First-principles data

Task: estimate the r2SCAN result for orthorhombic Mg1 Ni1 Sn2 (Cmmm, orthorhombic).
Answer: unscreened Drude plasma frequency ħω_p 4.97 eV, lowest of the three principal unscreened plasma energies 3.76 eV, position of the lowest plasmon resonance 13.81 eV, solar absorptivity of the opaque material 40 %, visible light transmittance of a 10 nm film 19 % and width of the energy range where the principal components of Re ε differ in sign 0.01 eV

Task: estimate the r2SCAN result for monoclinic Hf1 Mn1 Ti4 (C2/m, monoclinic).
Answer: mean atoms-in-molecules (AIM) basin volume for Hf 19.1 Å3, mean atoms-in-molecules (AIM) basin volume for Ti 14.4 Å3 and mean atoms-in-molecules (AIM) basin volume for Mn 23.0 Å3

Task: estimate the r²SCAN+rVV10 result for monoclinic Na2 S6 Sr3 U1 (C2/m, monoclinic).
Answer: energy above hull (E_hull) 31 meV atom⁻¹, cohesive energy 4.77 eV per atom, crystallographic density D_x 4.10 g/cm³ and spin-orbit-corrected formation energy per atom -2.062 eV per atom

Task: estimate the r2SCAN result for monazite europium orthophosphate.
Answer: O 2p PDOS per atom integrated over occupied states 4.9 and occupied O 2p band centre relative to the VBM -2.74 eV

Q: What does r2SCAN give for Mn4FeRh5 (P4/mmm)?
A: The reflectivity (450 nm) is 51 %, the reflectivity (550 nm) is 55 %, the reflectivity (633 nm) is 57 % and the reflectivity (650 nm) is 57 %.

Task: estimate the r2SCAN result for tetragonal Ga1 Ni9 Zn2 (P4/mmm, tetragonal).
Answer: shortest Ni–Ga distance 2.50 Å, Ni–Ni nearest-neighbor distance 2.50 Å and shortest Ni–Zn distance 2.50 Å

Q: What does r2SCAN give for orthorhombic Ir1 Sb1 Y1 (Pnma, orthorhombic)?
A: The σ_abs/V for a small spherical nanoparticle in water at λ = 400–700 nm is 15 μm²/μm³ and the σ_abs/V for a small spherical nanoparticle in water at λ = 700–1350 nm is 7.7 μm²/μm³.

Q: What does r2SCAN give for hexagonal Mg12 Sr2 Zn7 (P6̄, hexagonal)?
A: The Sr 4d projected DOS at the Fermi level (states/eV per Sr atom) is 0.80 and the Zn 3d projected DOS at the Fermi level (states/eV per Zn atom) is 0.004.